Simulation summary

| Compound | Space group | Case | Method | Result |
|---|---|---|---|---|
| Ga4N3P | R3m | neutral vacancy on the Ga sublattice (site 2 of 4), 32-atom host supercell, chemical potentials taken from the elemental phases | DFT (PBEsol) | formation enthalpy 4.54 eV |
| Sr3Pt4Al4 | I-42m | - | DFT (r2SCAN) | lattice parameter a 7.854 Å; unit cell dimension c 7.854 Å |
| Rh5Zn | P4/mmm | (101) surface, 10.5 Å film | DFT-LDA | DOS within ~0.2 eV of EF 1.404 states/eV per atom |
| ZrSn2SSe5 | Cm | sheet, layer number N = 1 | r2SCAN+D3(BJ) | cleavage energy 0.30 J m⁻² |